Calculated properties

Calculations on the (010) surface of Ca3Pd2Sn3 [C2/m] (9.2 Å film) with DFT (r2SCAN) (remark: doubtful: the cells may differ in a second way, such as a distortion that only some of them made, so their differences needn't come from the stated change) yield a surface formation energy of 1.0 J m⁻².
Calculations on In7GaAl2P8Sb2 [Pm] with MACE-MPA-0+D3(BJ) (machine-learned potential) yield a G_Hill of 24.61 GPa, an E_VRH of 65.94 GPa, a highest Γ-point phonon frequency of the simulation cell of 421.5 cm^-1, an excess enthalpy over a mechanical mixture of R3m In4AlP4Sb and R3m Ga4AlP4Sb of 10.41 meV atom⁻¹, a polycrystalline Poisson's ratio ν (Hill average) of 0.340 and a H_V (empirical estimate) of 3.716 GPa.
Calculations on a neutral vacant Hf site in Hf2Fe2Zn intermetallic [P4/mbm] (vs. pure elements, 30 atoms/cell) with DFT (r2SCAN) yield a defect formation enthalpy ΔH_f of 1.7 eV.
Calculations on a neutral Ta antisite on the Nb site in Ta6Nb2CN3 [P2/m] (periodic cell with 24 atoms) with DFT (r2SCAN) yield an average outward movement of the atoms coordinating the defect site of -0.022 Å and a maximum host-atom displacement of 0.026 Å.
With r²SCAN+D3(BJ), we obtain for Ga2S5 [C2/m] an effective mass of electrons of 0.35 mₑ.
With HSEsol, we obtain for the (100) surface of TiPd3 [I4/mmm] (3.9 Å film) (remark: doubtful: it includes the strain energy of another functional's geometry) a surface formation energy of 2.0 J m⁻².
With DFT (r2SCAN), we obtain for a neutral Hf-on-Al antisite (site 2 of 2) in Hf12ZrAl3 [P4/mmm] (32-atom cell) an electronic density of states near the Fermi level (within about 0.4 eV) of 0.995 states/eV per atom.
With DFT (LDA), we obtain for a sheet of GaBNP [C2/m] (1-layer slab) (remark: doubtful: it includes the strain energy of another functional's geometry) a formation energy from the elements of -0.4 eV atom⁻¹.
Calculations on the (10-11) face of La4ZnAl2 intermetallic [R-3m] (8.9 Å thick) with rev-vdW-DF2 yield a theoretical E_gap of 0.0 eV.
Calculations on NaAcPb2Se4 [I-4m2] with hybrid DFT (HSE06) yield a D_calc of 6.856 g cm⁻³, an average nearest-neighbor distance of 3.079 Å, a unit-cell edge length a of 6.205 Å, a cell length c of 12.34 Å and a mean separation ⟨d⟩ between selenium and its 6 closest neighbors of 3.096 Å.
Calculations on NbMo2 intermetallic [Fd-3m] with OFR2 yield a mean atomic volume of 17 Å3/atom.
Calculations on cobalt iron silicide (Co2FeSi) [Fm-3m] with LAK yield a mean atomic volume of 11 Å3/atom.
Calculations on the (001) face of scandium germanide (ScGe) [Pnma] (10.8 Å thick) with hybrid DFT (HSE06) yield an electronic density of states near the Fermi level (within about 0.2 eV) of 0.497 states/eV per atom.
Calculations on the (001) face of lanthanum cobalt boride (LaCo4B4) [P42/n] (7.5 Å thick) with DFT (PBEsol) yield an electronic density of states near the Fermi level (within about 0.2 eV) of 0.637 states/eV per atom.
Calculations on a sheet of Hf3TiS3Se5 with r²SCAN+D3(BJ) yield an E_vac − E_VBM of 5.9 eV.
With hybrid DFT (HSE06), we obtain for Se replacing O in La2OS2 [Ibam] (1 of 6 replaced) a theoretical width of the largest electronic gap close to E_F of 1.723 eV and a theoretical highest occupied to lowest unoccupied eigenvalue gap of 1.723 eV.
Calculations on the (001) surface of Hf2CoN2 [I4/mmm] (17.4 Å film) with rMS-RPBEl yield an electronic density of states near the Fermi level (within about 0.2 eV) of 0.371 states/eV per atom.
With hybrid DFT (HSE06), we obtain for the (101) face of Sc3RhCo2 intermetallic [P4/mmm] (8.9 Å thick) (remark: doubtful) a WF of 3.5 eV.
Calculations on the (100) face of chromium manganese zinc fluoride (Cr2MnZnF8) [C2/m] (6.8 Å thick) with hybrid DFT (HSE06) (remark: not the ground state) yield a theoretical E_gap of 1.5 eV.
Calculations on the (110) surface of Sc2HfCu [P4/mmm] (6.7 Å film) with DFT (r2SCAN) yield a surface formation energy of 1.4 J m⁻².
With DFT (LDA), we obtain for a neutral vacant Fe site in CrFe4Rh intermetallic [F-43m] (vs. pure elements, 24 atoms/cell) (remark: doubtful: it includes the strain energy of another functional's geometry) a defect formation enthalpy ΔH_f of 1.9 eV.
Calculations on the (100) face of yttrium copper selenide (Y2CuSe) [Cmcm] (7.7 Å thick) with DFT (r2SCAN) yield a surface formation energy of 1.3 J m⁻².
Calculations on a neutral Zr vacancy (site 2 of 3) in Zr3CrAl2C2 [P3m1] (32-atom cell) with HISS yield an electronic density of states near the Fermi level (within about 0.4 eV) of 0.304 states/eV per atom, a spin polarization near the Fermi level of -6.50 %, a net spin magnetic moment per cell of 11.08 μB and a largest atomic spin magnetic moment of 2.848 μB.
With BLYP, we obtain for a neutral Ba interstitial in Ba2SrCaSe4 [P2/m] (32-atom cell, from the pure elements) (remark: doubtful: it includes the strain energy of another functional's geometry) a defect formation enthalpy ΔH_f of 3.9 eV.
Calculations on Co7B3 [P63mc] with PBEsol+DMFT yield a highest long-lived on-site d-electron moment in the paramagnetic (PM) phase of 0.574 μB and an instantaneous d-shell moment (maximum over sites) of 1.528 μB.
Calculations on Sc replacing Zr in Zr3Au2Al intermetallic [Fd-3m] (1 of 12 replaced) with AM05 (remark: doubtful: it includes the strain energy of another functional's geometry) yield a substitutional energy of -0.4 eV.
With PBEsol+SOC, we obtain for a neutral Li antisite on the Cu site in lithium copper oxide (Li5CuO4) [C2/m] (periodic cell with 40 atoms) a net spin magnetic moment per cell of 2 μB, a largest atomic spin magnetic moment of 0.357 μB and a maximum absolute site-resolved orbital moment m_orb of 0.001 μB.
Calculations on S substituting for N (next to 2 C) in FeC6N6H8O2 [C2/m] (1 in 12) with DFT (r2SCAN) yield a net spin magnetic moment per cell of 9 μB and a largest atomic spin magnetic moment of 3.822 μB.
With rev-vdW-DF2, we obtain for a sheet of MnRhCl6 [C2] (1 layer) (remark: doubtful: the gap is so narrow that the bands may be inverted) a reciprocal of the direction-averaged inverse hole effective mass of 4.053 mₑ.
Calculations on Pt3Zn2 intermetallic [R-3m] with DFT (LDA) (remark: doubtful: it includes the strain energy of another functional's geometry) yield a formation energy from the elements of -0.3 eV atom⁻¹.
With PET-OMat-S+D3(BJ) (machine-learned potential), we obtain for the (11-20) face of strontium tin oxide (SrSnO3) [R-3c] (11.5 Å thick) a surface formation energy of 1.4 J m⁻².
Calculations on Ru2Ni2Cu3 intermetallic [R3m] with DFT (PBEsol) yield a lowest zone-center optical phonon frequency (negative if imaginary) of 53.63 cm^-1.